bare wurtzite ZnO(10-10) surface, surface Zn atom (bonded to 3 O, and to O of the adsorbate; 0.1 Å above the adsorbate-free surface's top heavy atom) beside intact adsorbed HCOOH, coverage 0.75 per nm²
functional: r²SCAN ΔSCF on r²SCAN+rVV10 geometries
remark: at best metastable, as a reacted form is lower
Zn 2p3/2 binding energy shift relative to the substrate peak: 0.10 eV
Zn 2p3/2 initial-state shift vs. the substrate line: -0.13 eV
final-state term of ΔE$_B$(Zn 2p3/2) relative to the substrate peak: 0.23 eV